DFT results

We ran PBEsol+SOC on rhombohedral Br6Cu2Mo (#148) and found that its net magnetic moment μ is 0.2 μB per atom.

We ran DFT-HSE06 on orthorhombic CuFePd2 (#69) and found that its net magnetic moment μ is 1.0 μB per atom.

We ran DFT-HSE06 on orthorhombic MnNi4 (#71) (remark: doubtful: it relaxed to a cell whose proportions differ from the given one's by over 8%) and found that its net magnetic moment μ is 1.4 μB per atom. Measurements on Ni0.8Mn0.2 (alloy) find a saturation moment per atom of 0.43 μB (96 K, at elevated temperature, not extrapolated to 0 K, magnetization).

We ran rVV10 on RuAlCl6 (R-3m) (-2% uniaxial strain along [0001]) (remark: not the ground state) and found that its net magnetic moment μ is 0.0 μB per atom.

We ran DFT-PBEsol on tetragonal Ag4In2ScTi5 (#139) and found that its net magnetic moment μ is 0.1 μB per atom.

We ran r²SCAN+D3(BJ) on cubic Hf2VW (#225) and found that its net magnetic moment μ is 0.7 μB per atom.

We ran r²SCAN+SOC on Zr3MnO (Pm-3m) and found that its net magnetic moment μ is 0.6 μB per atom.

We ran DFT (LDA) on tetragonal Fe2MnNZn (#123) (-1% biaxial strain in the (110) plane) and found that its net magnetic moment μ is 0.8 μB per atom.

We ran DFT (LDA) on orthorhombic FeGaInMn (#47) (-1% biaxial strain in the (010) plane) and found that its net magnetic moment μ is 1.4 μB per atom.

When CrRu2In (R-3m) is calculated with DFT-PBEsol (remark: not the ground state), the net magnetic moment μ is 0.0 μB per atom.

We ran DFT-HSE06 on cubic CrF6Y (#225) (on the lattice of YTiF6) and found that its net magnetic moment μ is 0.4 μB per atom.

We ran DFT-r2SCAN on orthorhombic Ca3Mn2O5 (#71) and found that its net magnetic moment μ is 0.7 μB per atom.

We ran DFT-r2SCAN on tetragonal CrRuVZr (#99) (on the lattice of TaZrCrRu) (remark: doubtful) and found that its net magnetic moment μ is 0.2 μB per atom.

We ran SCAN+rVV10 on hexagonal manganese(II) oxide (#186) (on the lattice of CdO) and found that its net magnetic moment μ is 2.5 μB per atom.

We ran DFT-PBEsol on rhombohedral CoIr4 (#166) and found that its net magnetic moment μ is 0.3 μB per atom.

When tetragonal FeMnZn4 (#123) (-0.8% uniaxial strain along [100]) is calculated with DFT-HSE06, the net magnetic moment μ is 1.2 μB per atom.